DFT results

LDA run on perovskite KZnF3 [Pm-3m] finished: calculated least direct gap = 5.92 eV
PBE+U run on Cs2W3O9(TeO3) [P63] finished: calculated least direct gap = 3.17 eV